crystal	space group	case	method	remark	E_f [eV]
trigonal intermetallic InAuCuBi	P3m1, #156	neutral indium antisite on the bismuth site, 36-atom cell, from the pure elements	PET-OMat-S (machine-learned potential)	-	-0.3
tetragonal intermetallic Mg3Ag12Al	P4/mmm, #123	neutral interstitial aluminum, 32-atom cell, from the pure elements	MACE-MPA-0 (machine-learned potential)	-	1.9
1T-PdSe2	P-3m1	neutral Pd-on-Se antisite, 27-atom cell, Se-rich	WC	doubtful: it includes the strain energy of another functional's geometry	1.7
orthorhombic tantalum niobium tungsten selenide (TaNb2WSe8)	Pmm2, #25	neutral tungsten antisite on the tantalum site, 48-atom cell, from the pure elements	vdW-DF3-opt2	doubtful: it includes the strain energy of another functional's geometry	0.7
Sc4PdAg3	P4/mmm	neutral Ag-on-Sc antisite (8-fold site), 32-atom cell, from the pure elements	PET-OMat-S (machine-learned potential)	-	0.6
rhombohedral cesium potassium zinc antimonide (Cs2K2ZnSb2)	R-3m, #166	neutral antimony vacancy defect, 28-atom cell, from the pure elements	PET-OMat-S (machine-learned potential)	-	2.0
trigonal Zn4SSe3	P3m1, #156	neutral interstitial copper, 32-atom cell, from the pure elements	DFT-PBEsol	-	2.5
monoclinic Sr2InSbO6	C2/m, #12	neutral strontium vacancy defect, 30-atom cell, from the pure elements	DFT-HSE06	doubtful: it includes the strain energy of another functional's geometry	10.7
cubic AlB3N4	P-43m, #215	neutral interstitial nitrogen, 32-atom cell, from the pure elements	rSCAN	doubtful: it includes the strain energy of another functional's geometry	5.7
trigonal intermetallic Zr3Mn8Ga	P3m1, #156	neutral zirconium vacancy defect (next to 1 Ga, 12 Mn and 3 Zr), 36-atom cell, from the pure elements	DFT-HSE06	doubtful: it includes the strain energy of another functional's geometry	-0.1
hexagonal intermetallic Hf2Fe3Sn	P63/mmc, #194	neutral tin vacancy defect, 36-atom cell, from the pure elements	DFT-PBEsol	-	3.4
trigonal intermetallic Ti3Co2Ga3	P31m, #157	neutral gallium vacancy defect, 24-atom cell, from the pure elements	DFT (LDA)	doubtful: it includes the strain energy of another functional's geometry	2.8